Calculated properties

1. VPt6Sn (space group P4/mmm): r²SCAN+SOC magnetic anisotropy constant K 1.13 MJ/m³, anisotropy energy E_ani 0.88 meV per magnetic atom